Crystal; System; Theory; Energy barrier for the entire pathway, neglecting zero-point vibrational energy [eV]
inward migration of atomic oxygen at the (0001) surface of ruthenium; 1.7 O/nm², most stable surface site → most stable subsurface site within the top 2.15 Å; RPBE on rescaled rev-vdW-DF2 geometries; 4.10